First-principles data

PBE predicts that ordered ZnS0.5Se0.5 (P-4m2, no. 115) (+1% biaxial strain in the (001) plane) has a total energy per atom referenced to zero strain of 0.912 meV per atom and an average in-plane stress (tensile positive) of 0.789 GPa.